DFT results

With HSEsol, we obtain for SrIn2As2 (space group P63/mmc) a calculated smallest valence-to-conduction band separation at the same k-point of 0.25 eV.